First-principles data

Ni2AsSb [P-6m2] by r2SCAN+SOC → electronic density of states near the Fermi level (within about 0.2 eV) 0.447 states/eV per atom, average Fermi velocity 6.202 10⁵ m/s
FeMn₂As₃ [Pm] by GGA-PBE → highest spin moment of any atom 2.220 μB